DFT results

trigonal LiAlS2 [P3m1, No. 156], neutral Al-on-S antisite defect (next to 3 Al and 1 Li), 36-atom simulation cell, with respect to the elemental phases | GGA-PBE | energy of formation: 4.73 eV
trigonal Si3C [P3m1, No. 156], neutral H interstitial, supercell of 36 atoms, under silicon-rich conditions | GGA-PBEsol | energy of formation: 0.26 eV
LaIrIn5 [P4/mmm], neutral Ir-on-In antisite (12-fold site), 28-atom cell, from the pure elements | PET-MAD-S 1.6 (machine-learned potential) | energy of formation: 0.93 eV
cubic Ta2NbIr [Fm-3m, No. 225], neutral Ir-on-Nb antisite defect, 32-atom simulation cell, with respect to the elemental phases | r²SCAN | energy of formation: 0.41 eV
trigonal ordered PtS0.5Se1.5 [P-3m1, No. 164], neutral interstitial S, 36-atom simulation cell, with respect to the elemental phases | PBE+D3(BJ) | energy of formation: 1.50 eV
Sc2InAlN4 [Cm], neutral Sc vacancy (site 2 of 2), 32-atom cell, from the pure elements | GGA-PBE | energy of formation: 8.78 eV
L21 NbRu2Al, neutral Nb vacancy, 32-atom simulation cell, with respect to the elemental phases | PET-MAD-S 1.6 (machine-learned potential) | energy of formation: 4.26 eV
Ga2AlSb3 [P3m1], neutral Al vacancy (site 1 of 2), 36-atom cell, from the pure elements | PBE+D3 (remark: doubtful: it includes the strain energy of another functional's geometry) | energy of formation: 1.90 eV
Y2RhZn [P4/mmm], neutral Y-on-Zn antisite, 32-atom cell, from the pure elements | SevenNet-0 (machine-learned potential) | energy of formation: 1.48 eV
triclinic ordered Ga0.5Al0.5As [P1, No. 1], neutral Ga vacancy (site 1 of 2), 32-atom simulation cell, with respect to the elemental phases | GGA-PBEsol (remark: doubtful) | energy of formation: 3.62 eV
orthorhombic ordered Ga0.25Al0.75N [Pmc21, No. 26], neutral N vacancy (site 1 of 4), 32-atom simulation cell, with respect to the elemental phases | GGA-PBE | energy of formation: 5.03 eV
ilmenite-type NaNbO3 [R-3, No. 148], neutral interstitial O, 40-atom simulation cell, with respect to the elemental phases | GGA-PBEsol | energy of formation: 0.78 eV
cubic CsAlO2 [Fd-3m, No. 227], neutral interstitial Al, 32-atom simulation cell, with respect to the elemental phases | GGA-PBEsol (remark: doubtful: it includes the strain energy of another functional's geometry) | energy of formation: 5.51 eV
tetragonal Cs2PdCl4 [P4/mmm, No. 123], neutral Cl vacancy, 28-atom simulation cell, with respect to the elemental phases | MACE-MPA-0 (machine-learned potential) | energy of formation: 2.30 eV
WMo3N4 [P-3m1], neutral N vacancy (next to 6 Mo), 32-atom cell, from the pure elements | PET-OMAD-S (machine-learned potential) | energy of formation: 1.60 eV
tetragonal IrCuAl4 [I422, No. 97], neutral B interstitial, 24-atom simulation cell, with respect to the elemental phases | PET-OMat-S (machine-learned potential) | energy of formation: 0.74 eV
orthorhombic W2MoSi6 [C222, No. 21], neutral Mo-on-W antisite defect, 36-atom simulation cell, with respect to the elemental phases | PET-OMAD-S (machine-learned potential) | energy of formation: -0.57 eV
mitrofanovite Pt3Te4 [R-3m, No. 166], neutral Te vacancy (site 1 of 2), supercell of 28 atoms, under tellurium-rich conditions | GGA-PBEsol (remark: doubtful: it includes the strain energy of another functional's geometry) | energy of formation: 2.60 eV
ilmenite-type LiTaO3 [R-3], neutral Ta vacancy, 40-atom cell, from the pure elements | MACE-MPA-0 (machine-learned potential) | energy of formation: 15.31 eV
orthorhombic LiAg3O2 [Ibam, No. 72], neutral Li-on-Ag antisite defect (8-fold site), 24-atom simulation cell, with respect to the elemental phases | PET-OMat-S (machine-learned potential) | energy of formation: -2.15 eV
monoclinic MnBiS2Cl [C2/m, No. 12], neutral S-on-Cl antisite defect, 30-atom simulation cell, with respect to the elemental phases | MACE-MPA-0 (machine-learned potential) | energy of formation: 1.32 eV
Hf2SnSiO8 [I-4m2], neutral Hf vacancy (4-fold site), 48-atom cell, from the pure elements | r²SCAN (remark: doubtful: it includes the strain energy of another functional's geometry) | energy of formation: 18.38 eV
orthorhombic Al3BN4 [Cmc21, No. 36], neutral B vacancy, 32-atom simulation cell, with respect to the elemental phases | GGA-PBE | energy of formation: 7.31 eV
TiTaSi4 [F222], neutral Ti vacancy, 36-atom cell, from the pure elements | GGA-PBEsol | energy of formation: 4.03 eV